RuAl (ruthenium monoaluminide) (Pm-3m), vanadium atoms randomly occupying aluminum lattice sites, 2.8 per 100 lattice sites, or 6% of the Al sites; PBEsol; shortest distance from V to the nearest V 3.05 Å; shortest distance from V to the nearest Al 2.92 Å; shortest distance from V to the nearest Ru 2.51 Å; shortest distance from Al to the nearest Al 2.95 Å; shortest distance from Al to the nearest Ru 2.56 Å; shortest distance from Ru to the nearest Ru 2.92 Å